Computed values

| compound | system | method | remark | TS Si···I distance (bond cleavage) [Å] | ν‡ (magnitude of the imaginary frequency, fixed slab) [cm⁻¹] | net QTAIM charge on the adsorbate in the transition state [e] | ZPE correction to the forward barrier [eV] |
|---|---|---|---|---|---|---|---|
| bond scission in adsorbed SiH2I yielding SiH2* + I* on the Ni/Si termination of NiSi(010) (Miller indices for b < a < c) | - | rev-vdW-DF2 | - | 2.98 | 103 | -0.40 | -0.02 |
| transfer of one I atom from adsorbed cyclo[CH(SiI3)CHCHCHCH] to the surface, giving cyclo[CH(SiI2)CHCHCHCH]*, on the silicon-terminated (111) facet of NiSi2 | - | rev-vdW-DF2 | - | 3.22 | 24 | -1.34 | -0.04 |
| SiICH3* → SiCH3* + I* on the Si-terminated Mo3Si(110) surface | - | rev-vdW-DF2 | - | 2.96 | 93 | -0.23 | -0.01 |
| the reaction SiI4* → SiI3* + I* on Si-terminated tetragonal MoSi2(112) precovered with 7.3 Si per nm² | 1.24 nm² cell | rev-vdW-DF2 | the search may have missed a lower arrangement of the layer | 3.03 | 26 | -0.51 | -0.03 |
| the reaction SiI2OC(CH3)(CHC(CH3)(O))* → SiIOC(CH3)(CHC(CH3)(O))* + I* on Si-terminated IrSi(011) (axes b < a < c) | - | rev-vdW-DF2 | - | 3.18 | 92 | -1.11 | -0.01 |
| elementary step SiClI3* → SiClI2* + I* on the Si-terminated (011) surface of MnP-type RhSi (axes b < a < c) | - | rev-vdW-DF2 | a reactant or product has no intact minimum; further bonds break past the saddle | 2.68 | 13 | -0.11 | -0.01 |
| SiF3I* → SiF3* + I* on the Si-terminated TaSi2(10-12) surface | - | rev-vdW-DF2 | - | 2.58 | 64 | -0.17 | -0.02 |
| SiI3N(C(CH3)(NCH3))(CH3)* → SiI2N(C(CH3)(NCH3))(CH3)* + I* on the Co/Si-terminated CoSi(100) surface | - | rev-vdW-DF2 | the saddle is mainly another motion than the bond's breaking | 2.55 | 32 | -0.15 | 0.00 |
| SiI4* → SiI3* + I* on the Si-terminated CoSi2(111) surface | - | rev-vdW-DF2 | - | 2.80 | 31 | -0.23 | -0.02 |
| *SiClI3 → *SiClI2 + *I on C54-TiSi2(111) (Si-terminated) | - | rev-vdW-DF2 | - | 2.63 | 22 | -0.26 | -0.02 |